Q: What does GFN1-xTB (tight binding) give for CuAu-I Ga0.5Al0.5As (-0.8% axial strain in the [001] direction)?
A: The strain energy per atom is 0.236 meV/atom and the uniaxial tensile stress (negative in compression) is -0.407 GPa.

Q: What does GFN1-xTB (tight binding) give for B3 beryllium selenide (ε_biax = -2.25% in the (001) plane, all other strains zero)?
A: The strain energy per atom is 11.86 meV/atom and the half-trace of the in-plane stress tensor (compression negative) is -5.231 GPa.

Task: estimate the PET-OMat-S (machine-learned potential) result for rock-salt NbC (Fm-3m) (+1.6% biaxial strain in the (111) plane).
Answer: strain energy per atom 7.565 meV/atom and half-trace of the in-plane stress tensor (compression negative) 6.837 GPa

Task: estimate the PET-MAD-S 1.6 (machine-learned potential) result for L12 Pt3Sc (Pm-3m) (+4.5% axial strain in the [001] direction).
Answer: strain energy per atom 16.12 meV/atom and uniaxial tensile stress (negative in compression) 7.453 GPa

Task: estimate the SCC-DFTB (tight binding) result for hexagonal diamond Si (P63/mmc) (+0.5% uniaxial strain along [11-20]).
Answer: strain energy per atom 0.255 meV/atom and uniaxial tensile stress (negative in compression) 0.800 GPa

Task: estimate the GGA-PBE result for AlBP2 (P3m1) (+3% axial strain in the [1-100] direction).
Answer: strain energy per atom 7.548 meV/atom and uniaxial tensile stress (negative in compression) 4.916 GPa

Task: estimate the LDA result for magnesium silicide (Fm-3m) (under biaxial strain of -1.6% in the (001) plane).
Answer: strain energy per atom 4.746 meV/atom and half-trace of the in-plane stress tensor (compression negative) -2.358 GPa

Task: estimate the GGA-PBE result for AuGeLa (P6_3mc) (under biaxial strain of +1.5% in the (0001) plane).
Answer: strain energy per atom 5.219 meV/atom and half-trace of the in-plane stress tensor (compression negative) 2.178 GPa

Task: estimate the GFN1-xTB (tight binding) result for Al2As2InP (P3m1) (-0.75% axial strain in the [1-100] direction).
Answer: strain energy per atom 0.245 meV/atom and uniaxial tensile stress (negative in compression) -0.477 GPa

Task: estimate the PET-OMAD-S (machine-learned potential) result for white tin (tin) (ε_biax = -2.4% in the (001) plane, all other strains zero).
Answer: strain energy per atom 14.34 meV/atom and half-trace of the in-plane stress tensor (compression negative) -3.858 GPa

Task: estimate the Tersoff (force field) result for ordered Si0.5Ge0.5 (P-6m2) (under biaxial strain of -2.4% in the (10-10) plane).
Answer: strain energy per atom 14.89 meV/atom and half-trace of the in-plane stress tensor (compression negative) -4.811 GPa

Q: What does PBE+D3(BJ) give for B1 calcium sulphide (ε_biax = +2.4% in the (001) plane, all other strains zero)?
A: The strain energy per atom is 11.42 meV/atom and the half-trace of the in-plane stress tensor (compression negative) is 3.395 GPa.

Q: What does spline MEAM (force field) give for α-tantalum metal (under biaxial strain of -1% in the (001) plane)?
A: The strain energy per atom is 2.745 meV/atom and the half-trace of the in-plane stress tensor (compression negative) is -2.436 GPa.

Q: What does PET-MAD-S 1.6 (machine-learned potential) give for B4 zinc(II) oxide (under biaxial strain of -0.8% in the (0001) plane)?
A: The strain energy per atom is 1.062 meV/atom and the half-trace of the in-plane stress tensor (compression negative) is -1.813 GPa.

Q: What does CHGNet 0.3.0+D3(BJ) (machine-learned potential) give for AlBaGeH (P3m1) (under biaxial strain of +1% in the (0001) plane)?
A: The strain energy per atom is 0.948 meV/atom and the half-trace of the in-plane stress tensor (compression negative) is 0.687 GPa.

Q: What does MACE-MPA-0 (machine-learned potential) give for tetragonal YC2 (I4/mmm) (+0.75% shear strain between [001] and [100])?
A: The strain energy per atom is 0.018 meV/atom and the σ_shear is 0.057 GPa.

Q: What does PET-OMat-S+D3(BJ) (machine-learned potential) give for zinc-blende CdTe (F-43m) (-2% uniaxial strain along [111])?
A: The strain energy per atom is 1.684 meV/atom and the uniaxial tensile stress (negative in compression) is -0.821 GPa.

Q: What does GFN1-xTB (tight binding) give for Al2AsInP2 (I-4m2) (under biaxial strain of -1.5% in the (001) plane)?
A: The strain energy per atom is 2.449 meV/atom and the half-trace of the in-plane stress tensor (compression negative) is -1.173 GPa.

Task: estimate the r²SCAN result for PtCoO2 (R-3m) (+1.5% biaxial strain in the (0001) plane).
Answer: strain energy per atom 6.804 meV/atom and half-trace of the in-plane stress tensor (compression negative) 6.837 GPa

Task: estimate the PET-OMAD-S (machine-learned potential) result for 3C-SiC (F-43m) (+2% uniaxial strain along [001], other dimensions held).
Answer: strain energy per atom 4.763 meV/atom and uniaxial tensile stress (negative in compression) 7.337 GPa

Q: What does GFN1-xTB (tight binding) give for fcc copper (ε_biax = -2.25% in the (001) plane, all other strains zero)?
A: The strain energy per atom is 7.029 meV/atom and the half-trace of the in-plane stress tensor (compression negative) is -3.875 GPa.

Task: estimate the r²SCAN result for cubic boron phosphide (under uniaxial strain of +1.5% in the [111] direction, other dimensions fixed).
Answer: strain energy per atom 3.352 meV/atom and uniaxial tensile stress (negative in compression) 6.245 GPa

Q: What does PET-MAD-S 1.6 (machine-learned potential) give for rock salt yttrium monoselenide (Fm-3m) (under biaxial strain of -1% in the (001) plane)?
A: The strain energy per atom is 3.001 meV/atom and the half-trace of the in-plane stress tensor (compression negative) is -2.088 GPa.

Q: What does PET-MAD-S 1.6 (machine-learned potential) give for lithium antimonide (Fm-3m) (under uniaxial strain of +1% in the [111] direction, other dimensions fixed)?
A: The strain energy per atom is 0.527 meV/atom and the uniaxial tensile stress (negative in compression) is 0.927 GPa.

Task: estimate the GGA-PBE result for zinc blende aluminium phosphide (F-43m) (under biaxial strain of -1% in the (001) plane).
Answer: strain energy per atom 1.736 meV/atom and half-trace of the in-plane stress tensor (compression negative) -1.312 GPa

Task: estimate the MACE-MPA-0 (machine-learned potential) result for ZnGeN2 (R-3m) (-1% biaxial strain in the (0001) plane).
Answer: strain energy per atom 2.865 meV/atom and half-trace of the in-plane stress tensor (compression negative) -4.609 GPa

Q: What does GFN1-xTB (tight binding) give for AsB2N (P-4m2) (under biaxial strain of -2% in the (001) plane)?
A: The strain energy per atom is 11.17 meV/atom and the half-trace of the in-plane stress tensor (compression negative) is -9.677 GPa.

Q: What does PET-OMAD-S (machine-learned potential) give for cubic strontium fluoride (under biaxial strain of +1.5% in the (110) plane)?
A: The strain energy per atom is 2.775 meV/atom and the half-trace of the in-plane stress tensor (compression negative) is 1.802 GPa.

Task: estimate the Stillinger-Weber (force field) result for ordered ZnS0.5Se0.5 (P3m1) (under biaxial strain of +0.8% in the (0001) plane).
Answer: strain energy per atom 1.127 meV/atom and half-trace of the in-plane stress tensor (compression negative) 1.058 GPa

Q: What does GGA-PBEsol give for alpha-quartz silicon dioxide (under biaxial strain of -0.5% in the (0001) plane)?
A: The strain energy per atom is 0.322 meV/atom and the half-trace of the in-plane stress tensor (compression negative) is -0.421 GPa.

Q: What does MS2 give for zinc-blende GaAs (F-43m) (-1.5% biaxial strain in the (111) plane)?
A: The strain energy per atom is 5.263 meV/atom and the half-trace of the in-plane stress tensor (compression negative) is -2.822 GPa.

Task: estimate the GGA-PBE result for beta-lanthanum (under biaxial strain of +1% in the (001) plane) (remark: doubtful).
Answer: strain energy per atom 0.785 meV/atom